Computed values

Mn2Ni3Ga in P-3m1, (20-21) surface / r2SCAN / surface energy: 1.6 J/m2
Mn7 Nb4 Zr2 in R-3m, (20-25)-oriented surface, no spin / PBEsol / surface energy: 3.1 J/m2